Calculated properties

With r2SCAN meta-GGA, we obtain for a neutral interstitial hydrogen atom in CaPb₄S₅ in #87 (40-atom cell) a maximum change in position of a host atom of 0.307 Å.